Computed values

[HSE06 hybrid DFT] SrAg₂GeSi(100) surface (No. 107), 4.4-Å-thick slab: calculated band gap = 0.00 eV
[HSEsol] Ba₃Cu₄P₄ (No. 164): density of states within about 0.4 eV of the Fermi level = 0.317 states/eV per atom
[r2SCAN meta-GGA] Mn₂FeCoAl₂ (No. 99) (remark: doubtful: the cell isn't fully relaxed): net magnetic moment = 1.86 μB per atom
[vdW-DF3-opt2] Sc2Zn3Ge (Fmmm): formation energy = -0.51 eV per atom
[r2SCAN meta-GGA] Pd20Te7 (R-3), Au substituting for Pd (site 3 of 4), 1 in 20: substitution energy = 0.55 eV
[GGA-PBEsol] Zr₈C₄O (No. 115), neutral C vacancy (V_C) (site 3 of 3), 26-atom supercell, referenced to the pure elements: formation energy = 2.40 eV
[GGA-PBEsol] NbRuCoAl (No. 99) (remark: not the ground state): density of states within about 0.4 eV of the Fermi level = 0.637 states/eV per atom, spin polarisation near the Fermi level = 1.34 %, largest spin moment on one atom = 1.399 μB
[r2SCAN meta-GGA] CuAlTe₂ (No. 122), Ge substituting for Cu (Ge_Cu), substitution level 1/8: lattice constant a = 6.106 Å, lattice constant c = 12.09 Å, mean distance from the doped site to its 4 nearest neighbours = 2.874 Å, change in volume per atom = 2.788 %